Computed values

CaBi₂SnO₆ [R3, no. 146], ε_[11-20] = +0.5%, uniaxial by HSE12 => volume 15 A^3/atom